Compound, Symmetry, Theory, Theoretical density [g/cm³], Formation energy with respect to competing phases [meV/atom], Atomization energy per atom [eV/atom]
Mg₂Si₂SbP₃, C2, r2SCAN, 2.90, 66, 3.57